Simulation summary

- Nb$_{2}$W$_{2}$C$_{3}$ (space group Imm2): PET-OMat-S (machine-learned potential) lowest Γ-point phonon frequency excluding acoustic modes (imaginary reported as negative) 85.79 cm^-1
- Pb$_{3}$GeO$_{6}$ (space group R$\bar{3}$), using the Pb$_{3}$SnO$_{6}$ cell parameters: DFT-PBEsol lowest Γ-point phonon frequency excluding acoustic modes (imaginary reported as negative) 76.32 cm^-1
- ZnBiP (space group I212121): DFT-HSE06 lowest Γ-point phonon frequency excluding acoustic modes (imaginary reported as negative) 53.21 cm^-1
- CGSe (space group P$\bar{4}$m2): PET-OMAD-S+D3(BJ) (machine-learned potential) lowest Γ-point phonon frequency excluding acoustic modes (imaginary reported as negative) 59.57 cm^-1
- molybdenum dinitride (space group P$\bar{6}$m2), (0001) biaxial strain, ε = -1%: DFT-PBEsol lowest Γ-point phonon frequency excluding acoustic modes (imaginary reported as negative) 583.6 cm^-1, average lattice thermal conductivity at 300 K 172.8 W/mK, phonon thermal conductivity κ$_{ph}$ in the plane normal to c at 300 K 160.1 W/mK, lattice thermal conductivity in the c direction at 300 K 198.1 W/mK, isotropic average of the lattice thermal conductivity tensor at 300 K in the absence of isotopic disorder 240.1 W/mK
- TiRu$_{3}$C (space group Pm$\bar{3}$m): optB86b-vdW lowest Γ-point phonon frequency excluding acoustic modes (imaginary reported as negative) 117.8 cm^-1
- MgScCu$_{4}$ (space group F$\bar{4}$3m): PET-OMat-S (machine-learned potential) lowest Γ-point phonon frequency excluding acoustic modes (imaginary reported as negative) 103.5 cm^-1
- SrO2 (space group Cmcm): r2SCAN+D4 lowest Γ-point phonon frequency excluding acoustic modes (imaginary reported as negative) 89.74 cm^-1, direction-averaged optical dielectric constant 2.674, orientationally averaged refractive index in the long-wavelength limit 1.635
- SnSeS$_{4}$ (space group P2/m), under 8 GPa: rVV10 lowest Γ-point phonon frequency excluding acoustic modes (imaginary reported as negative) 70.07 cm^-1
- MgLa$_{2}$Zn (space group Fm$\bar{3}$m): WC lowest Γ-point phonon frequency excluding acoustic modes (imaginary reported as negative) 81.10 cm^-1
- Mg$_{4}$YSc$_{3}$Ir$_{2}$ (space group Amm2), under biaxial strain of -2.25% in the (010) plane, other dimensions fixed: DFT-PBEsol lowest Γ-point phonon frequency excluding acoustic modes (imaginary reported as negative) 98.37 cm^-1
- NaSbO2 (space group C2/c): PET-OMat-S (machine-learned potential) lowest Γ-point phonon frequency excluding acoustic modes (imaginary reported as negative) 29.02 cm^-1
- Cd$_{4}$HgS$_{4}$Se (space group R3m): PET-OMat-S (machine-learned potential) lowest Γ-point phonon frequency excluding acoustic modes (imaginary reported as negative) 22.74 cm^-1
- Rh2In2Sn (space group P-3m1): vdW-DF lowest Γ-point phonon frequency excluding acoustic modes (imaginary reported as negative) 92.49 cm^-1
- MgHg3S2Te2 (space group Amm2): PET-OMAD-S (machine-learned potential) lowest Γ-point phonon frequency excluding acoustic modes (imaginary reported as negative) 11.72 cm^-1
- AsF3 (space group Pna21), at 4.5 GPa: HSE06+D3(BJ) lowest Γ-point phonon frequency excluding acoustic modes (imaginary reported as negative) 33.19 cm^-1